Computed values

| Compound | System | Method | Remark | Shortest distance from the molecule's Hf to an inhibitor's C [angstrom] | Vertical position of the precursor's Hf atom relative to the topmost non-hydrogen atom of the unperturbed layer, positive above [angstrom] | sum of the Bader net atomic charges over the adsorbed molecule [e] |
|---|---|---|---|---|---|---|
| clean (110) surface of tungsten | HfCl4 adsorbed on a full inhibitor layer of 1,3-dimethylimidazol-2-ylidene (bound by IMe → C5H7N2* + ½ H2; 3.4 per nm²), supercell area of 1.48 nm² | r²SCAN+rVV10 | - | 2.53 | 1.1 | -0.23 |
| clean (0001) surface of ruthenium | HfCl4 adsorbed on a full inhibitor layer of C6H6 (bound by C6H6 → C6H6*; 2.5 per nm²), supercell area of 1.57 nm² | r²SCAN+rVV10 | - | 2.94 | 2.9 | -0.07 |
| bare C54 TiSi2(001) surface | HfCl4 adsorbed on a full inhibitor layer of aniline (bound by aniline → C6H6N* + H*; 4.5 per nm²), supercell area of 1.57 nm² | r²SCAN+rVV10 | the slab has a lower form | 2.86 | 2.4 | -0.07 |